Al1 Ca2 N1 O2 in Cmc2₁; DFT-PBEsol; ΔEf: -2.33 eV/atom
HfTi2In in P4/mmm; DFT-PBEsol; D(E) averaged from about 0.2 eV below to about 0.2 eV above EF: 0.977 states/eV per atom; shear modulus (VRH average): 63.01 GPa; Hill-averaged Young's modulus: 159.8 GPa; C11: 172.6 GPa; C12: 91.06 GPa; C13: 87.09 GPa
Hf2 Pb1 in Cmcm, on the lattice of Ti2Pb; SG4; D(E) averaged from about 0.2 eV below to about 0.2 eV above EF: 0.644 states/eV per atom
B1 Mn2 in I4/mcm, on the lattice of Co2B; DFT-HSE06; lowest optical phonon frequency at Γ (imaginary shown as negative): -127.2 cm^-1
Hf2 O1 Si1 in P6₃/mmc; SG4 (remark: without LO-TO splitting); highest optical phonon frequency at Γ: 467 cm^-1
O8 Ti1 Zn6 in Fm-3m, -1.5% uniaxial strain along [111]; WC; cell volume per atom: 10.3 Å³ per atom
Cd2OS in Cm; DFT-HSE06; calculated direct gap Eg,dir: 1.207 eV
O2 Pd1 in Pa-3; DFT-PBEsol; lowest optical phonon frequency at Γ (imaginary shown as negative): 108.4 cm^-1
Co1 Pt3 Si8 in Cmmm; DFT-PBEsol; ΔEf: -0.54 eV/atom
Cs3Ag2Br in P4/mmm; rev-vdW-DF2; ΔEf: -0.64 eV/atom
As2 Cd1 Ge1 in C2; DFT-PBEsol; cell volume per atom: 25.1 Å³ per atom
MnP-type WP in Pnma; DFT-r2SCAN; ΔEf: -0.39 eV/atom
Al1 In1 K2 Te4 in I-42m; WC; cell volume per atom: 32.2 Å³ per atom
Li2GaAlO4 in I-4; DFT (LDA) (remark: without LO-TO splitting); highest optical phonon frequency at Γ: 737 cm^-1
Ag1 Rb1 S1 in P4/nmm; DFT-r2SCAN (remark: doubtful); reciprocal of the direction-averaged inverse hole effective mass: 0.978 m_e
Mg2CaBN3 in P63/mmc, -1% biaxial strain in the (0001) plane; optB88-vdW; cell volume per atom: 14.4 Å³ per atom